{"formula": "amorphous Ga2O3", "case": "Ga atom (neighbours O at 1.87, 1.91, 1.91 and 2.00 Å; H at 1.74 Å; nearest metal Ga at 2.86 Å; 1.74 Å from the defect) at an O vacancy holding one H (charge +1; as H on metal; the missing O was bonded to 3 Ga; nearest metals Ga at 1.8 Å, Ga at 1.9 Å, Ga at 2.4 Å, Ga at 3.3 Å and Ga at 3.6 Å)", "xc": "LAK on r2SCAN geometries", "remark": "such values missed their lab check; a learned potential made the glass; the sign means little, as η is near 1", "⁷¹Ga QCC (C_Q) [MHz]": 16.6, "EFG asymmetry parameter η": 0.91}